DFT results

PBE0-D3(BJ) gives gaseous Pb(OH)3 a distance from the central Pb to the ligand O atom of 2.096 Å, a q(Pb) of the central atom, IAO of 1.26 e and a q_Bader(Pb), central atom of 1.56 e.